Calculated properties

When the reaction N2H4* → NH2NH* + H* on Ru(10-15) precovered with 1.8 acac per nm² (1.69 nm² cell, acac: acetylacetonate) is calculated with RPBE//rev-vdW-DF2, the E_a from the adsorbed reactant is 1.06 eV and the reverse barrier height, E_b,rev, from products at infinite separation on the surface is 1.08 eV.